First-principles data

orthorhombic ZnO (zinc oxide) (space group Pnma), (001) surface plane, slab thickness = 10.4 Å
functional: HLE16
ionization energy: 6.7 eV
experimental value: ZnO (P63mc): ionisation energy 7.3 eV (n-type, photoelectric emission)